crystal  space group  theory  remark  result
Au4C3  R-3m  RPBE  -  electronic density of states near the Fermi level (within about 0.2 eV) 0.470 states/eV per atom
TaSiCSn  Pmm2  PBE  doubtful  ⟨vF⟩ 3.165 10⁵ m/s